Computed values

Within r2SCAN, LaNbRu in P4/nmm is found to have an average volume of lanthanum atoms by Bader partitioning of 25.2 Å3, an average volume of niobium atoms by Bader partitioning of 16.6 Å3 and an average volume of ruthenium atoms by Bader partitioning of 27.5 Å3.
K<sub>2</sub>TlCuBr<sub>4</sub> in Cmcm, no. 63 was studied in r2SCAN+rVV10, where its average volume of potassium atoms by Bader partitioning equals 20.7 Å3, its average volume of thallium atoms by Bader partitioning equals 34.0 Å3, its average volume of copper atoms by Bader partitioning equals 16.3 Å3 and its average volume of bromine atoms by Bader partitioning equals 40.4 Å3.